Calculated properties

Q: What does r²SCAN with HSE06 band edges give for a Hᵢ center in orthorhombic ZrCuNaS₃ [Cmcm, no. 63]?
A: The unpaired electron count at charge +1 is 0.00, the unpaired electron count at charge 0 is 1 and the unpaired electron count at charge -1 is 0.00.

Task: estimate the r²SCAN with HSE06 band edges result for a Rhᵢ center in perovskite lanthanum rhodate.
Answer: unpaired electron count at charge +1 0.00 and unpaired electron count at charge 0 1

Task: estimate the r²SCAN with HSE06 band edges result for a N_{O} center in tetragonal PZT 25/75 [I4mm, no. 107] (Wyckoff position 8d at (0.25, 0, 0.82)).
Answer: unpaired electron count at charge +1 2, unpaired electron count at charge 0 1 and unpaired electron count at charge -1 0.00

Task: estimate the r²SCAN with HSE06 band edges result for Si on V's site in β-AgVO3 [Cm] (site 2a at 0.87 0 0.3).
Answer: unpaired electron count at charge +1 0.00, unpaired electron count at charge 0 1 and unpaired electron count at charge -1 0.00